{"formula": "bare Cu(111)", "case": "reaction Hf(NEtMe)4 → C12H31HfN4* + H* (by C-H scission; Hf(NEtMe)4 = tetrakis(ethylmethylamido)hafnium), 1.48 nm² cell", "xc": "rev-vdW-DF2//r²SCAN+rVV10", "remark": "r2SCAN+rVV10 missed its lab check on barriers", "activation barrier (from the adsorbed state) [eV]": 0.56, "transition-state energy (relative to the separated reactants) [eV]": -0.76}
{"formula": "homogeneous gas-phase protolytic reaction between MoO₂F₂ and HCl producing MoO₂ClF and HF", "xc": "transition-state theory with Eckart tunneling on ωB97M-V//ωB97X-D3(BJ)", "remark": "this method missed its lab check on rates", "log10 of the reaction probability per collision (100 °C, high-pressure limit)": -9.8, "log10 of the reaction probability per collision (200 °C, high-pressure limit)": -8.6, "log10 of the reaction probability per collision (300 °C, high-pressure limit)": -7.8, "log10 of the reaction probability per collision (400 °C, high-pressure limit)": -7.2}
{"formula": "gaseous BOCl2", "case": "name: dichlorooxoboron", "xc": "ωB97X-D3(BJ)", "harmonic wavenumber (mode 1 of 6 in ascending order) [cm-1]": 250, "harmonic wavenumber (mode 2 of 6 in ascending order) [cm-1]": 251, "harmonic wavenumber (mode 3 of 6 in ascending order) [cm-1]": 496, "harmonic wavenumber (mode 4 of 6 in ascending order) [cm-1]": 564, "harmonic wavenumber (mode 5 of 6 in ascending order) [cm-1]": 969, "harmonic wavenumber (mode 6 of 6 in ascending order) [cm-1]": 1330}
{"formula": "*CH₃NH → *CH₂NH + *H on C54-TiSi₂(111) (Si-terminated)", "xc": "rev-vdW-DF2", "remark": "this method missed its lab check", "activation barrier from the adsorbed reactant [eV]": 1.27}
{"formula": "amorphous multicomponent oxide with In, Ga and Zn cations in a mole ratio of 2:3:1", "case": "Zn atom (neighbours O at 1.90, 1.99, 2.00 and 2.11 Å; nearest metal Ga at 2.82 Å; 5.11 Å from the defect) at an O vacancy (charge +1; the missing O was bonded to 1 In, 1 Ga and 1 Zn; nearest metals In at 1.9 Å, Zn at 2.3 Å, Ga at 2.6 Å, In at 3.0 Å and In at 3.2 Å)", "xc": "LAK on r²SCAN geometries", "remark": "not checked against measurements; a learned potential made the glass; the isotropic part lacks core polarization; this form is never the stable one in HSE06", "isotropic ⁶⁷Zn hyperfine coupling [MHz]": 10.9, "principal ⁶⁷Zn hyperfine value (smallest in size) [MHz]": 10.4, "principal ⁶⁷Zn hyperfine value (middle in size) [MHz]": 10.6, "principal ⁶⁷Zn hyperfine value (largest in size) [MHz]": 11.8}
{"formula": "reduced-density amorphous InGaZnO₄ (ρ = 5.53 g cm⁻³)", "case": "Ga atom (bonded to 4 O; 3.44 Å from the defect) at an O vacancy (charge 0; the missing O was bonded to 3 In and 1 Ga; nearest metals In at 1.5 Å, Ga at 1.8 Å, In at 2.6 Å, In at 2.7 Å and Ga at 3.2 Å)", "xc": "DFT (r2SCAN)", "remark": "such values missed their lab check; a learned potential made the glass; includes a lasting rearrangement of the glass", "quadrupole coupling C_Q of ⁷¹Ga [MHz]": -15.2, "field-gradient asymmetry η": 0.72}
{"formula": "non-crystalline In-Ga-Zn oxide with In, Ga and Zn in a 1:1:4 molar ratio", "xc": "hybrid DFT (HSE06)", "remark": "a learned potential made the glass; this method's gaps are too narrow, to judge by measurements; larger cells give narrower gaps", "calculated gap with tail states [eV]": 2.37}
{"formula": "amorphous multicomponent oxide with In, Ga and Zn cations in a mole ratio of 4:2:3", "case": "O atom (bonded to 1 In and 2 Ga; 3.77 Å from the defect) at an O vacancy holding two H (charge +2; as one H on metal and a hydroxyl; the missing O was bonded to 3 In; nearest metals In at 2.0 Å, In at 2.2 Å, In at 2.2 Å, Ga at 3.0 Å and Zn at 3.1 Å)", "xc": "DFT (r2SCAN)", "remark": "such values missed their lab check; a learned potential made the glass", "quadrupole coupling C_Q of ¹⁷O [MHz]": 4.56, "field-gradient asymmetry η": 0.43}
{"formula": "reaction Ru(EtCp)(dmpd)* → Ru(CH3C(CH)CHC(CH2)CH3)(EtCp)* + H* on Ru(0001) precovered with 7.5 O per nm²", "case": "1.59 nm² cell, dmpd: 2,4-dimethylpentadienyl", "xc": "rev-vdW-DF2", "remark": "this method missed its lab check on clean surfaces' barriers", "activation barrier from the adsorbed reactant [eV]": 0.64, "energy of the transition state less that on the clean surface, both relative to the gas [eV]": 0.28}
{"formula": "4H-carborundum", "case": "pair made of a C vacancy defect and a H interstitial defect, 4H polytype, charge 0, spin 1/2, on the quasi-cubic site of C, about Cs symmetry, nucleus: Si with 1 H at 1.75 Å and 3 C at 1.87 to 1.90 Å, with the most spin", "xc": "DD-PBE0 on HSE06 geometries", "net spin on the atom (in its Voronoi cell) [electrons]": 0.264}
{"formula": "amorphous MoO₃ surface bearing 4.1 OH groups per square nanometer, a model of the native oxide on Mo metal", "case": "MoCl5 adsorbed on a full inhibitor layer of butanethiol (bound by BuSH + OH* → C4H9S* + H2O; 4.1 per nm²), surface cell area 1.46 nm²", "xc": "optB88-vdW//r²SCAN+rVV10", "remark": "not checked against measurements; one patch of a glass that a learned potential made", "molecular adsorption energy (negative if bound) [eV]": -0.97}
{"formula": "Ti–Tc pair (neutral atoms, isolated)", "case": "unrestricted formalism, lowest electronic state obtained", "xc": "scalar-relativistic r²SCAN", "net number of unpaired spins (0.6 Å apart)": 1, "net number of unpaired spins (0.7 Å apart)": 1, "net number of unpaired spins (0.8 Å apart)": 1, "net number of unpaired spins (0.9 Å apart)": 1, "net number of unpaired spins (1 Å apart)": 1, "net number of unpaired spins (1.1 Å apart)": 1}
{"formula": "wurtzite cadmium(II) selenide", "case": "N incorporated on the Se sublattice", "xc": "DD-RSH-CAM", "remark": "a charge may not be stable; a lower state may be missing; a further charge may be stable; this method missed its lab check", "highest stable charge [e]": 3}
{"formula": "wurtzite BeO", "sg": "P63mc", "case": "interstitial P", "xc": "DD-RSH-CAM", "remark": "a lower state may be missing; the guest may have taken a host atom's site; the host's gap may be too wide; this method missed its lab check", "transition level above valence band (+3/+1) [eV]": 5.18, "transition level below conduction band (+3/+1) [eV]": 6.49, "transition level above valence band (-1/-3) [eV]": 8.18, "transition level below conduction band (-1/-3) [eV]": 3.49}
{"formula": "reaction (MeCp)* + O* → cyclo[C(CH2)CHCHCHCH]* + OH* on Ir(111)", "xc": "optB88-vdW//rev-vdW-DF2", "remark": "not checked against measurements", "reaction energy (each species adsorbed separately) [eV]": -0.18}
{"formula": "cleavage of the Ge–H bond in the Ge(SiH₃)F₂–H cluster model of SiGe by OH⁻ in aqueous solution", "case": "3 additional explicit H₂O, etchant at 1 mol L⁻¹, alternative pathway (associative) rather than the lowest found", "xc": "r²SCAN-D4/SMD//B3LYP-D4", "remark": "this method missed its lab check; rough, as a constrained structure stands in for a saddle; ωB97M-V's barriers for Ge and SiGe are far above those from measured etch rates", "Gibbs energy barrier at 25 °C (largest rise from the reactants or any minimum reached first) [kJ/mol]": 113.8}
{"formula": "aluminium nitride (AlN)", "case": "Cl incorporated on the N sublattice, charge +1, spin 1/2, about Cs symmetry, nucleus: Cl with 4 Al at 2.28 to 2.46 Å, part of the defect, 2.46 Å from the atom with the most spin", "xc": "DD-PBE0 on HSE06 geometries", "quadrupole coupling eQVzz/h of ³⁵Cl [MHz]": 5.21, "net spin on the atom (in its Voronoi cell) [electrons]": 0.001}
{"formula": "(307)/[010] STGB in C11b MoSi₂", "xc": "DFT (r2SCAN)", "remark": "not checked against measurements", "grain boundary energy [J/m²]": 1.71, "excess volume per area [Å]": 0.16}
{"formula": "H-terminated Si(110) except at the reaction site", "case": "reaction P(SiH3)3(g) → P(SiH3)2* + SiH3* (dissociative adsorption) at two bonded surface atoms (bare Si and bare Si), 1.25 nm² supercell", "xc": "rev-vdW-DF2//r²SCAN+rVV10", "remark": "not checked against measurements", "adsorption energy before reaction (negative if bound) [eV]": -1.12, "reaction energy (from the separated reactants to the product) [eV]": -2.02}
{"formula": "β-Si₃N₄(0001) with NH₂ and NH coverages of 6.0 and 6.0 nm⁻²", "case": "etch step (*N)2(*NH)SiH + HF(g) → (*N)2(*NH)SiF + H2(g) (HF replacing H), cell area 1.50 nm²", "xc": "r²SCAN+rVV10", "highest occupied level of the slab (before the step, relative to vacuum) [eV]": -4.33, "lowest unoccupied level of the slab (before the step, relative to vacuum) [eV]": -0.53, "change in the cell's outward dipole (at the transition state, from the surface before the step) [e Å]": -0.19}
{"formula": "the aqueous cleavage of the Al-O bond of Al(OH)2(H2O)-OAl(OH)2(H2O) (a cluster model of Al2O3) by acetic acid", "case": "3 further explicit waters, etchant at 1 mol/L, a path on which the metal first binds the new group", "xc": "ωB97M-V/SMD//B3LYP-D4", "remark": "this method missed its lab check; includes the metal's uptake of water; the metal may hold too few waters; forms with a further bridge, which can be much lower, were left out", "electronic energy of the reactant complex relative to the separated reactants [kJ/mol]": -79.8, "electronic energy of the first transition state relative to the separated reactants (Al-O forms and H transfer) [kJ/mol]": -68.2, "electronic energy of the intermediate relative to the separated reactants (with the bond whole and a new group other than water on the metal) [kJ/mol]": -119.3, "electronic energy of the second transition state relative to the separated reactants (Al-O breaks) [kJ/mol]": -59.1, "electronic energy of the product complex relative to the separated reactants [kJ/mol]": -78.6}
{"formula": "aqueous etch step in which water, assisted by NH₃, cleaves the Si-Si bond of the Si cluster model Si(OH)₃-SiH₃", "case": "1 M etchant, 3 more waters treated explicitly, associative channel", "xc": "LC-ωPBE-D3(BJ)/SMD//B3LYP-D4", "remark": "this method missed its lab check; the change with temperature is unreliable", "log10 of the Eyring rate per bond in s⁻¹ (80 °C, 1 mol/L of etchant)": 1.4}
{"formula": "TiSi", "sg": "Pnma", "case": "randomly placed Si vacancies, 12.0 per 100 lattice sites, or 24% of the Si sites", "xc": "DFT-PBEsol", "remark": "the lattice partly rebuilt itself on relaxing; a cell changed shape, which a film might not allow; not fully relaxed", "typical distance from Si to the nearest Si [Å]": 2.36, "typical distance from Si to the nearest Ti [Å]": 2.50, "typical distance from Ti to the nearest Ti [Å]": 2.99}
{"formula": "molybdenum (Mo)", "sg": "#229", "case": "migration of the C interstitial", "xc": "RPBE + harmonic transition-state theory on rescaled r²SCAN geometries and vibrations", "remark": "the same calculation in r2SCAN missed its lab check on diffusivities", "log10 of the diffusivity in m²/s (100 °C)": -23.8, "log10 of the diffusivity in m²/s (400 °C)": -16.1, "log10 of the diffusivity in m²/s (800 °C)": -12.6, "activation energy of diffusion (Arrhenius slope at 400 °C) [eV]": 1.27, "log10 of the diffusion prefactor D0 in m²/s (400 °C)": -6.6}